Calculated properties

formula; symmetry; case; functional; result
Zn3Sb2As4; P43212; -; r²SCAN+rVV10; "mass per unit volume 5.35 g/cc; energy relative to the most stable decomposition products 14 meV/atom; energy of cohesion 2.68 eV atom⁻¹"
Mn2CrSbS6; P-1; -; r²SCAN+rVV10; "mass per unit volume 3.93 g/cc; energy relative to the most stable decomposition products 106 meV/atom; energy of cohesion 3.91 eV atom⁻¹"
In2GeS5; P-1; -; r²SCAN+rVV10; "mass per unit volume 4.33 g/cc; energy relative to the most stable decomposition products 49 meV/atom; energy of cohesion 3.68 eV atom⁻¹"
triclinic Au2Ga2SiO4; P-1; without spin polarization; r2SCAN; "mass per unit volume 7.61 g/cc; energy of cohesion 4.83 eV atom⁻¹; DOS at the Fermi level 0.098 per eV per atom"
monoclinic AlSi3N5; Pm; -; r2SCAN; "mass per unit volume 3.20 g/cc; energy relative to the most stable decomposition products 67 meV/atom; energy of cohesion 5.91 eV atom⁻¹"
hexagonal YIn3O6; P6/mmm; -; r2SCAN; "mass per unit volume 6.48 g/cc; energy relative to the most stable decomposition products 199 meV/atom; energy of cohesion 4.99 eV atom⁻¹"
InAl3N4; P63mc; -; r2SCAN; "mass per unit volume 4.52 g/cc; energy relative to the most stable decomposition products 40 meV/atom; energy of cohesion 5.25 eV atom⁻¹"
orthorhombic Ti2NbAl; Cmcm; -; r2SCAN; "mass per unit volume 5.34 g/cc; energy relative to the most stable decomposition products -11 meV/atom; energy of cohesion 5.15 eV atom⁻¹; DOS at the Fermi level 0.70 per eV per atom"
Zr2PtSb4; Pm; -; r²SCAN+rVV10; "mass per unit volume 9.04 g/cc; energy relative to the most stable decomposition products 91 meV/atom; energy of cohesion 4.84 eV atom⁻¹; DOS at the Fermi level 0.33 per eV per atom"
monoclinic Ga3ZrO6; P2_1/c; -; r2SCAN; "mass per unit volume 5.95 g/cc; energy relative to the most stable decomposition products 103 meV/atom; energy of cohesion 5.54 eV atom⁻¹"
tetragonal BaAu2O2; I4_1/amd; -; r2SCAN; "mass per unit volume 9.77 g/cc; energy relative to the most stable decomposition products 77 meV/atom; energy of cohesion 4.18 eV atom⁻¹"
Mg5CrAs4; R3m; -; r²SCAN+rVV10; "mass per unit volume 3.86 g/cc; energy relative to the most stable decomposition products 75 meV/atom; energy of cohesion 3.14 eV atom⁻¹; DOS at the Fermi level 0.09 per eV per atom"